Computed values

an anatase TiO2 supercell of 8 formula units with 1 Ti replaced by Zn and 2 H added interstitially (most favorable arrangement found, P1 symmetry, no external stress, a ≤ b in the ideal anatase frame) was studied in DFT-LDA (remark: the same calculation in PBEsol on the r2SCAN+rVV10 structure missed its lab check), where its ion-clamped dielectric constant in the a direction equals 6.57, its ε^∞_bb equals 6.58 and its cc component of the high-frequency dielectric tensor ε∞ equals 5.64.
Dy-doped, O-deficient anatase TiO2 (2 Dy_Ti + 1 V_O in 16 f.u.) (most favorable arrangement found, P1 symmetry, no external stress, a ≤ b in the ideal anatase frame) was studied in PBEsol on r2SCAN+rVV10 geometries (remark: this method missed its lab check; the anatase cell is probably only metastable), where its ion-clamped dielectric constant in the a direction equals 6.15, its ε^∞_bb equals 5.87 and its cc component of the high-frequency dielectric tensor ε∞ equals 5.60.
Within PBEsol on r2SCAN+rVV10 geometries, rutile TiO2 with 1 Al for Ti and 1 F for O in 8 formula units (lowest arrangement found, (110) film clamped to the lattice of RuO2, space group Cm, the ideal rutile cell's axes a ≤ b) (remark: this method missed its lab check) is found to have an ion-clamped dielectric constant in the a direction of 6.56, an ε^∞_bb of 6.56 and a cc component of the high-frequency dielectric tensor ε∞ of 7.16.
Within PBEsol on r2SCAN+rVV10 geometries, rutile-structured TiO2 with 2 aluminum substituted for titanium and 1 missing oxygen atom per 16 formula units (most stable configuration found, (110)-oriented film coherently strained on SnO2, P1 symmetry, ideal rutile axes with a ≤ b) (remark: this method missed its lab check; the rutile cell can't hold a distortion that may lower it; for one orientation of the dopants) is found to have an ion-clamped dielectric constant in the a direction of 5.78, an ε^∞_bb of 5.81 and a cc component of the high-frequency dielectric tensor ε∞ of 6.57.
Within PBEsol on r2SCAN+rVV10 geometries, an anatase cell of 16 TiO2 units with 1 Sr and 2 Ta occupying Ti positions (most favorable arrangement found, C2 symmetry, no external stress, a ≤ b in the ideal anatase frame) (remark: this method missed its lab check) is found to have an ion-clamped dielectric constant in the a direction of 6.22, an ε^∞_bb of 6.22 and a cc component of the high-frequency dielectric tensor ε∞ of 5.66.
anatase TiO2:V,N (1 V replacing Ti, 1 N replacing O, 8-formula-unit cell) (configuration: lowest energy found, stress: zero, space group: Cm, axes: ideal anatase with a ≤ b) was studied in GGA-PBEsol (remark: the same calculation in PBEsol on the r2SCAN+rVV10 structure missed its lab check), where its ion-clamped dielectric constant in the a direction equals 7.20, its ε^∞_bb equals 7.01 and its cc component of the high-frequency dielectric tensor ε∞ equals 6.60.
Within PBEsol on r2SCAN+rVV10 geometries, TiO2 with a rutile-type crystal structure ((001) epilayer, strain = 50% of the pseudomorphic value on IrO2, SG P42/mnm, ideal rutile axes a ≤ b) (remark: this method missed its lab check) is found to have an ion-clamped dielectric constant in the a direction of 7.53, an ε^∞_bb of 7.53 and a cc component of the high-frequency dielectric tensor ε∞ of 8.76.
rutile TiO2 with 1 Ti replaced by Sc and 1 by Ta in a supercell of 16 formula units (lowest arrangement found, stress-free, space group Fmm2, the ideal rutile cell's axes a ≤ b) was studied in PBEsol on r2SCAN+rVV10 geometries (remark: this method missed its lab check; its symmetry isn't settled), where its ion-clamped dielectric constant in the a direction equals 7.07, its ε^∞_bb equals 7.07 and its cc component of the high-frequency dielectric tensor ε∞ equals 8.33.